formula & symmetry & system & theory & strain normal to the (11-20) plane [%] \\
\hline
PtRu & P-6m2, no. 187 & -1.5% biaxial strain in the (11-20) plane & DFT (r2SCAN) & 1.823 \\